Calculated properties

When an O atom (bonded to 3 In and 1 Zn; 3.75 Å from the defect) at interstitial H (charge +1; as a hydroxyl; nearest metals In at 2.6 Å, In at 2.6 Å, In at 2.7 Å, In at 3.1 Å and In at 3.3 Å) in In-Ga-Zn oxide (amorphous, 3:1:2 metal atomic ratio) is calculated with r2SCAN (remark: such values missed their lab check; a learned potential made the glass), the quadrupole coupling C_Q of ¹⁷O is -1.51 MHz and the field-gradient asymmetry η is 0.78.
When Irᵢ in quartz (O₂Si) (space group P3₂21, no. 154) (net magnetization 0 μB (q = -1), 1 μB (q = -2), metastable geometry for q = -1) is calculated with HISS (remark: this method missed its lab check), the transition level above valence band (-1/-2) is 6.86 eV and the transition level below conduction band (-1/-2) is 2.11 eV.
When gaseous SnMe(OMe)3⁻ (doublet, anion of: trimethoxo(methyl)tin) is calculated with ωB97X-D3(BJ), the Hirshfeld charge on the Sn atom is 0.44 e, the Hirshfeld charge on the methyl ligand is -0.21 e, the least positive Hirshfeld charge on one methoxo ligand is -0.42 e, the most positive Hirshfeld charge on one methoxo ligand is -0.38 e, the Hirshfeld spin population on the Sn atom is 0.55 and the Hirshfeld spin population on the methyl ligand is 0.06.
When a Ga atom (with a share of the trapped electrons; neighbours O at 1.87, 1.89 and 1.93 Å; nearest metal In at 2.60 Å; 3.46 Å from the defect) at interstitial H (charge -1; as a hydroxyl; nearest metals Ga at 2.4 Å, Ga at 2.4 Å, Ga at 2.5 Å, In at 2.7 Å and In at 2.9 Å) in In-Ga-Zn oxide (amorphous, 1:4:1 metal atomic ratio) is calculated with HSE06 ΔSCF on r2SCAN geometries (remark: not checked against measurements; a learned potential made the glass; metals trap two of the electrons, and in HSE06 such forms are almost never as stable as charge +1; includes a lasting rearrangement of the glass; without the cell's charged background, about 0.2 eV higher per unit of positive charge), the core-level Ga 2p binding-energy shift (relative to its element's mean in the defect-free film) is -0.43 eV.
We ran r2SCAN on fcc Ir (space group Fm-3m) (remark: not checked against measurements) and found that its product ρλ of resistivity and mean free path (constant mean free path) is 3.73 ×10⁻¹⁶ Ω m².
We ran PBEsol on HSE06 geometries on the N_O–V_O complex in wurtzite OZn (charge 0, spin 1/2, about Cs symmetry, nucleus: Zn with 1 N at 1.87 Å and 2 O at 1.96 Å, 3.39 Å from the atom with the most spin) (remark: this charge is never the stable one; the isotropic part lacks core polarization) and found that its isotropic ⁶⁷Zn hyperfine coupling a is -8.83 MHz and its axial ⁶⁷Zn hyperfine coupling b (A∥ = a + 2b) is 2.96 MHz.
We ran r2SCAN on an In atom (bonded to 5 O and 1 H; to 5 O without the defect; 2.03 Å from the defect) at interstitial H (charge -1; as H on metal; nearest metals In at 1.8 Å, In at 2.0 Å, In at 3.1 Å, In at 3.4 Å and In at 3.4 Å) in amorphous In2O3 (remark: not checked against measurements; a learned potential made the glass; usually not the lowest form at this charge; includes a lasting rearrangement of the glass; without the cell's charged background, about 0.2 eV higher per unit of positive charge; with the core hole its sign may differ) and found that its initial-state In 1s binding-energy shift (relative to its element's mean in the defect-free film) is 0.10 eV and its initial-state In 1s binding-energy shift (relative to the same atom without the defect) is 0.05 eV.
We ran transition-state theory on optB88-vdW//r2SCAN+rVV10 on the reaction [C2H5O]* + Ru(EtCp)2 → EtCp* + [C2H5O]Ru(EtCp) (Ru(EtCp)2 = bis(ethylcyclopentadienyl)ruthenium) at a full inhibitor layer of ethanol (bound by EtOH + OH* → C2H5O* + H2O; 5.6 per nm²) on Cu₂O(100) with 5.6×10¹⁴ cm⁻² bridging OH (copper native oxide model) (supercell area 1.43 nm², p_gas = 10 Pa) (remark: not checked against measurements; from a constrained structure, not a true saddle; the final products' energy is unknown; with estimated vibrations) and found that its log10 of the net rate per site in s⁻¹, ignoring competing reactions (150 °C) is -59.9, its log10 of the net rate per site in s⁻¹, ignoring competing reactions (250 °C) is -48.5 and its log10 of the net rate per site in s⁻¹, ignoring competing reactions (350 °C) is -40.8.
When an isolated pair of neutral H and Ar atoms (lowest electronic state found, head-on collision, by centre-of-mass energy) is calculated with scalar-relativistic Hartree-Fock (remark: not checked against measurements), the distance of closest approach (at 1 eV) is 1.799 Å, the distance of closest approach (at 3 eV) is 1.362 Å, the distance of closest approach (at 10 eV) is 0.904 Å, the distance of closest approach (at 30 eV) is 0.657 Å, the distance of closest approach (at 100 eV) is 0.4371 Å and the distance of closest approach (at 300 eV) is 0.2567 Å.
We ran PBEsol on perovskite BaTiO₃:Mg (1 Mg_Ba per 8 f.u.) (P4mm symmetry, cell clamped at its zero-stress size and shape, pseudocubic a ≤ b ≤ c, single domain, T = 0 K) (remark: the same calculation in r2SCAN+rVV10 missed its lab check; the cell is polar, so this may be a frozen ferroelectric's response) and found that its mean static permittivity is 128, its static permittivity along a is 183, its static permittivity along b is 183 and its static permittivity along c is 20.0.
We ran TASK on r2SCAN+rVV10 geometries on a Pca2_1 Hf₀.₅Zr₀.₅O₂(001) ferroelectric capacitor with Ta(001) electrodes under short-circuit boundary conditions (single-domain ordered-alloy slab with 8 cation planes, bcc tantalum strained to fit it, atomically abrupt interfaces, polarization measured from the cubic fluorite structure) (remark: the same calculation in HSE06 missed its lab check) and found that its electron barrier (interface that the polarization points away from) is 1.66 eV, its electron barrier (interface that the polarization points toward) is 1.27 eV, its hole barrier (interface that the polarization points away from) is 3.67 eV and its hole barrier (interface that the polarization points toward) is 4.06 eV.
When the C_N–P_Si complex in β-N₄Si₃ (space group P6₃/m, no. 176) (charge -1, spin 1/2, on the N site with 3 Si at a mean 1.74 Å, about Cs symmetry, nucleus: N with 2 Si at 1.68 to 1.71 Å and 1 P at 1.82 Å, 1.82 Å from the atom with the most spin, mean of 2 alike) is calculated with r2SCAN on HSE06 geometries (remark: this charge is never the stable one; in a test radical the isotropic part was over 25% off the all-electron value), the isotropic ¹⁴N hyperfine coupling a is 100 MHz and the axial ¹⁴N hyperfine coupling b (A∥ = a + 2b) is 5.93 MHz.
We ran PBE0-D3(BJ)//ωB97X-D3(BJ) on the gas-phase dissociative ionization e⁻ + AlMe2(iPr) → AlMe(iPr) + CH3⁺ + 2 e⁻ (remark: not checked against measurements) and found that its thermochemical threshold energy at 0 K is 13.35 eV.
We ran rev-vdW-DF2 on the surface reaction CNH_ads → CN_ads + H_ads on NiAl(110), Al/Ni termination and found that its N-H distance in the transition state (breaking bond) is 1.49 Å, its magnitude of the transition state's imaginary frequency (rigid slab) is 1158 cm-1, its net Bader charge on the adsorbate in the transition state is -1.52 e and its zero-point correction to the forward barrier is -0.17 eV.
When HfO₂:Sr (Pca2₁, 3.12% cation-site substitution, 1.56% of O sites vacant for charge balance) (biaxially strained (+2%) (111) film, single Hf₃₁SrO₆₃ SQS, coherent polarization reversal by exchange of the polar and nonpolar spacer layers) is calculated with r2SCAN (remark: not checked against measurements; another path to the same state is lower), the switching barrier is 44.7 meV per formula unit.
We ran ωB97M-V/SMD//B3LYP-D4 on H₃O⁺-assisted Ga–P bond oxidation by H₂O₂ in aqueous solution for the Ga(OH)₂(H₂O)-PH₂ cluster model of GaP (stepwise oxidation mechanism, with 3 additional explicit waters, etchant as a preformed complex at 1 M) (remark: this method missed its lab check; probably too high, as this functional overestimates saddles with a long O-O bond; includes the metal's uptake of water; the metal may hold too few waters) and found that its electronic energy of the first transition state relative to the separated reactants (P-O forms, O-O breaks and 2 H transfers) is 19.0 kJ/mol.
We ran r2SCAN on an O atom (bonded to 1 Ga and 2 Zn; to 2 Ga and 2 Zn without the defect; 2.74 Å from the defect) at an O vacancy holding two H (charge +2; as one H on metal and a hydroxyl; the missing O was bonded to 1 In, 1 Ga and 1 Zn; nearest metals Ga at 1.8 Å, In at 2.1 Å, Zn at 2.6 Å, Ga at 3.1 Å and Zn at 3.8 Å) in amorphous InGaZnO₄ with a low mass density of 4.75 g cm⁻³ (remark: such values missed their lab check; a learned potential made the glass) and found that its quadrupole coupling C_Q of ¹⁷O is 3.95 MHz and its field-gradient asymmetry η is 0.17.
We ran ωB97X-D3(BJ) on gaseous NiCl(OH)⁺ (quartet, cation of: chloro(hydroxo)nickel) and found that its zero-point energy is 0.341 eV.
We ran ωB97M-V//r2SCAN+rVV10 on the reaction O-H* + HfCl4 → O-HfCl3* + HCl on OH- and H-passivated Si(100)-(2×1) with one of each on every dimer and the OH groups lined up on a single side of the row (1.18 nm² periodic slab model) (remark: r2SCAN+rVV10 missed its lab check on barriers) and found that its activation barrier (from the adsorbed state) is 0.80 eV and its transition-state energy (relative to the separated reactants) is -0.64 eV.
We ran PBE0-D3(BJ)//ωB97X-D3(BJ) on ion-pair production in the gas phase (e + MoOCl(OH) → MoO(OH)⁺ + Cl⁻ + e) (remark: not checked against measurements) and found that its thermochemical threshold energy at 0 K is 8.76 eV.
When a Ga atom (bonded to 5 O; 3.93 Å from the defect) at interstitial H (charge +1; as a hydroxyl; nearest metals Ga at 2.5 Å, Ga at 2.7 Å, Ga at 2.8 Å, Ga at 2.8 Å and Ga at 2.8 Å) in amorphous Ga2O3 is calculated with r2SCAN (remark: such values missed their lab check; a learned potential made the glass; the sign means little, as η is near 1), the quadrupole coupling C_Q of ⁷¹Ga is 10.9 MHz and the field-gradient asymmetry η is 1.
We ran optB88-vdW//r2SCAN+rVV10 on the reaction Zr(NMe2)4 → Zr(NMe2)3* + NMe2* (Zr(NMe2)4 = tetrakis(dimethylamido)zirconium) at a full inhibitor layer of (dimethylamino)trimethylsilane (bound by SiMe3(NMe2) + H* → SiC3H9* + C2H7N; 3.0 per nm²) on hydroxylated monoclinic ZrO₂ (1̄11) surface with a bridging OH density of 4.5 nm⁻² (1.33 nm² periodic slab model) (remark: not checked against measurements; a higher saddle may lie on the way; from a constrained structure, not a true saddle) and found that its transition-state energy (relative to the separated reactants) is 2.71 eV, its activation barrier (from the adsorbed state) is 3.64 eV and its shift of the transition-state energy by the inhibitor (inhibited less uninhibited surface, each at its best site) is 4.14 eV.
We ran ωB97M-V/SMD//B3LYP-D4 on the third transition state in the aqueous cleavage of the Si-O bond of Si(OH)3-OSn(OH)3 (a cluster model of a silicate of Sn) by HF with H3O⁺ (3 further explicit waters, etchant at 1 mol/L, its parts already together, associative path; at this point: Si-O breaks) and found that its Si-O Wiberg bond order (bond to the leaving group) is 0.22, its intrinsic atomic orbital charge on the central Si is 1.95 e and its intrinsic atomic orbital charge on the leaving O is -0.86 e.
We ran one-shot HSE06 on r2SCAN+rVV10 orbitals and geometries on a T-phase (P42/nmc) Hf₀.₅Zr₀.₅O₂ (100) film with 8 layers of metal ions and vacuum on both sides (bare slab biaxially strained by -1.5%, Hf and Zr on alternating cation planes, indices based on a 3.6 × 3.6 × 5.2 Å unit cell) (remark: not checked against measurements) and found that its energy of the equally strained crystal that it was cut from relative to the bulk monoclinic (P21/c) phase without strain is 140.1 meV per cation.
We ran r2SCAN on wurtzite AlN with B on 8.33% of the cation sites ((0001) film at -2% biaxial strain, one quasi-random Al44B4N48 cell, lowest unconstrained path found for polarization reversal in 48 formula units) (remark: not checked against measurements) and found that its switching barrier is 87.5 meV per formula unit.
When the reaction Cl* + H* → HCl(g) (recombinative desorption) at the two atoms of one dimer (Si-Cl and Si-H) on otherwise pristine Si(001)-2×1 surface except for one Sn atom located just underneath the site (2.36 nm² simulation cell) is calculated with transition-state theory on rev-vdW-DF2//r2SCAN+rVV10 (remark: r2SCAN+rVV10 missed its lab check on barriers; the products lie above the transition state; the saddle may be that of another motion), the log10 of the rate constant of crossing the barrier in s⁻¹ (400 °C) is -3.1, the log10 of the rate constant of crossing the barrier in s⁻¹ (600 °C) is 1.0, the log10 of the rate constant of crossing the barrier in s⁻¹ (800 °C) is 3.5 and the log10 of the rate constant of crossing the barrier in s⁻¹ (1000 °C) is 5.3.
When Zn adatom on free-standing 1L 1H-TaS₂ with one V_Ta point defect (at the global energy minimum) is calculated with rev-vdW-DF2, the distance from the sheet's mid-plane is 1.42 Å, the Bader charge of Zn is 0.80 e, the Hirshfeld moment of Zn is 0.00 μB, the net spin moment is 0 μB and the shortest Zn-S distance is 2.25 Å.
We ran rev-vdW-DF2 on AlCl adsorbed on Ru(0001) (periodic surface cell of 1.02 square nanometres) (remark: not checked against measurements; the surface itself rearranges) and found that its mean adsorption energy per adsorbate (negative if bound) (12.8 per nm²) is -2.67 eV.
We ran r2SCAN on β-Ga2O3 (C2/m) with Ti on 4.17% of the Ga sites (1.6×10²¹ cm⁻³) (periodic array of neutral dopants, site beside 6 O, at the undoped r2SCAN lattice, site symmetry m, no spin-orbit coupling) (remark: not checked against measurements; dopant states pin the Fermi level, so the carrier count is an estimate) and found that its band velocity relative to the undoped band's (corrected for the array's band folding, conduction band, at the level that one electron per dopant would reach) is 0.85, its spectral weight kept by the unfolded band (conduction band, at the level that one electron per dopant would reach) is 75 %, its share of the band on Ti (conduction band, at the level that one electron per dopant would reach) is 17 % and its share of the band on the replaced atom before doping (conduction band, at the level that one electron per dopant would reach) is 2.0 %.
We ran transition-state theory on CCSD(T)//PBE0-D3(BJ) on the gas-phase reaction SbH2(NEt2) → SbH + HNEt2 (remark: not checked against measurements; the products need a change of spin) and found that its log10 of the high-pressure rate constant in s⁻¹ (200 °C) is -4.3, its log10 of the high-pressure rate constant in s⁻¹ (300 °C) is -1.2 and its log10 of the high-pressure rate constant in s⁻¹ (400 °C) is 0.9.
We ran r2SCAN on an In atom (bonded to 5 O; to 6 O without the defect; 3.19 Å from the defect) at an O vacancy (charge +2; the missing O was bonded to 3 In and 1 Zn; nearest metals In at 2.3 Å, Zn at 2.5 Å, In at 2.7 Å, In at 3.2 Å and In at 3.3 Å) in a-InZnO (In:Zn = 1:2) (remark: such values missed their lab check, which had only other elements; a learned potential made the glass) and found that its quadrupole coupling C_Q of ¹¹⁵In is 231 MHz and its field-gradient asymmetry η is 0.72.
When Si–Si bond cleavage in the silicon cluster model SiH(SiH₃)₂-SiH₃ by aqueous HO₂⁻ with the O–O bond left intact (3 additional explicit H₂O, etchant at 1 mol L⁻¹, alternative pathway (associative) rather than the lowest found) is calculated with PBE0-D3(BJ)/SMD//B3LYP-D4 (remark: this method missed its lab check), the Gibbs energy barrier at 25 °C (largest rise from the reactants or any minimum reached first) is 90.6 kJ/mol.